r2SCAN meta-GGA gives Ti3CoBe8 in R3m an imaginary part of the dielectric constant due to interband transitions at 0.5 eV of 65, an imaginary part of the dielectric constant due to interband transitions at 0.75 eV of 54, an imaginary part of the dielectric constant due to interband transitions at 1 eV of 42, an imaginary part of the dielectric constant due to interband transitions at 1.25 eV of 30, an imaginary part of the dielectric constant due to interband transitions at 1.5 eV of 31 and an imaginary part of the dielectric constant due to interband transitions at 2 eV of 27. r2SCAN meta-GGA predicts that hcp Hf in P63/mmc has an imaginary part of the dielectric constant due to interband transitions at 3 eV of 17 and an imaginary part of the dielectric constant due to interband transitions at 5 eV of 6.4. r2SCAN meta-GGA gives rhombohedral Mg4Pt3Au in No. 166 an imaginary part of the dielectric constant due to interband transitions at 0.5 eV of 66, an imaginary part of the dielectric constant due to interband transitions at 0.75 eV of 32, an imaginary part of the dielectric constant due to interband transitions at 1 eV of 19, an imaginary part of the dielectric constant due to interband transitions at 1.25 eV of 11, an imaginary part of the dielectric constant due to interband transitions at 1.5 eV of 11 and an imaginary part of the dielectric constant due to interband transitions at 2 eV of 16. r2SCAN meta-GGA predicts that tetragonal La3Mg2Ag in No. 123 has an imaginary part of the dielectric constant due to interband transitions at 3 eV of 9.3 and an imaginary part of the dielectric constant due to interband transitions at 5 eV of 3.8.